Computed values

CaGa2 (Imma, No. 74)
functional: DFT-r2SCAN
states at the Fermi level: 0.26 per eV per atom

V2Co3Ru (Cmmm, No. 65)
functional: DFT-r2SCAN
states at the Fermi level: 0.74 per eV per atom

PdCr3Te8 (R-3m, No. 166)
functional: r2SCAN+rVV10
states at the Fermi level: 0.39 per eV per atom

Sr2NiIn2 (C2/m)
functional: DFT-r2SCAN
states at the Fermi level: 0.56 per eV per atom

CmAg5 (F-43m, No. 216)
functional: DFT-r2SCAN
states at the Fermi level: 0.53 per eV per atom

Y2RhIrIn4 (Amm2, No. 38)
functional: DFT-r2SCAN
states at the Fermi level: 0.55 per eV per atom

ScFeC (C2/m, No. 12)
functional: DFT-r2SCAN
states at the Fermi level: 0.40 per eV per atom

Ca2Zn5Si3 (P4mm, No. 99)
functional: DFT-r2SCAN
states at the Fermi level: 0.21 per eV per atom

Ca2PdAuAl4 (Amm2)
functional: DFT-r2SCAN
states at the Fermi level: 0.36 per eV per atom

Ca2IrZn (R3m, No. 160)
functional: r2SCAN+rVV10
states at the Fermi level: 0.65 per eV per atom

Sc2Pd2Ga3 (C2/m, No. 12)
functional: DFT-r2SCAN
states at the Fermi level: 0.57 per eV per atom

YCo4Zn (F-43m)
functional: DFT-r2SCAN
states at the Fermi level: 1.01 per eV per atom

AcAg2F6 (C2/m, No. 12)
functional: DFT-r2SCAN
states at the Fermi level: 0.32 per eV per atom

MgVRuRh (F-43m, No. 216)
functional: DFT-r2SCAN
states at the Fermi level: 0.075 per eV per atom

Sc6C3S2 (C2/m, No. 12)
functional: DFT-r2SCAN
states at the Fermi level: 0.31 per eV per atom

CoNiGa2 (P4/mmm, No. 123)
functional: DFT-r2SCAN
states at the Fermi level: 0.35 per eV per atom